Compound & Space group & Case & Method & Remark & Result \\
\hline
YRhAu$_2$(100) surface & I$\bar{4}$m2 & 6.2 Å film & DFT-HSE06 & - & D(E) averaged from about 0.2 eV below to about 0.2 eV above E$_F$ 0.413 states/eV per atom \\
ZrNbFe4 & F-43m & - & mBEEF & - & net spin moment 0.99 μ_B/atom \\
4Hb-TaSe2 & P63/mmc & Ni substituting for Ta (site 2 of 2), 1 in 12 & r2SCAN+rVV10 & doubtful & largest on-site spin moment 1.069 μB \\
CoPtNi$_6$ & P4/mmm & neutral Pt-on-Co antisite, 32-atom cell & DFT-PBEsol & - & average outward relaxation of the first-neighbor shell around the defect 0.053 angstrom; maximum change in position of a host atom 0.057 angstrom \\